Calculations on Ni4CuCo3 (Cm, #8) ((001) plane strained biaxially by +1.5%) with DFT-r2SCAN yield a longest Co–neighbour distance in the first coordination sphere of 2.540 Å and an εzz (z normal to the (001) plane) of -0.967 %.
With DFT-r2SCAN, we obtain for PtCo3Fe (P2_1/m, #11) (at 4 GPa) a longest Co–neighbour distance in the first coordination sphere of 2.835 Å and a volume strain εV of -1.804 %.
Calculations on Cu3Ni6Ru4Co2 (C2/m, #12) (under uniaxial strain of -2.25% in the [010] direction) with DFT-PBEsol yield a longest Co–neighbour distance in the first coordination sphere of 2.567 Å and an average lateral strain of 0.690 %.
Calculations on CoMnB2 (Pmc2_1, #26) (at 2 GPa) with DFT-PBEsol yield a longest Co–neighbour distance in the first coordination sphere of 2.133 Å and a volume strain εV of -0.648 %.
With DFT-r2SCAN, we obtain for Zr2CoGe2 (C2/m) (at 15 GPa) a longest Co–neighbour distance in the first coordination sphere of 2.380 Å and a volume strain εV of -7.831 %.
Calculations on FeCo3Si2 (C2/m) (at 5 GPa) with DFT-PBEsol yield a longest Co–neighbour distance in the first coordination sphere of 3.060 Å and a volume strain εV of -2.148 %.
Calculations on W2CoIr (Pmma) (-2.25% biaxial strain in the (010) plane) with DFT-r2SCAN yield a longest Co–neighbour distance in the first coordination sphere of 2.737 Å and an εzz (z normal to the (010) plane) of 1.717 %.